In4AsPO10 (P1); DFT (LDA); energy of mixing from In2PO5 and In2AsO5 in the P-1 structure: 3.592 meV/atom